Within r²SCAN+SOC, PdZn5 [Cmmm] (remark: doubtful: it includes the strain energy of another functional's geometry) is found to have an E<sub>form</sub> of -0.24 eV/atom. IrNiSn<sub>4</sub> [P4/mmm] was studied in MACE-MPA-0 (machine-learned potential), where its C<sub>44</sub> equals 22.71 GPa, its ν (Hill average) equals 0.359, its polycrystalline P-wave velocity equals 3.650 km s⁻¹, its v<sub>t</sub> (polycrystal) equals 1.709 km s⁻¹ and its elastic Debye temperature θ<sub>D</sub> equals 206.6 K.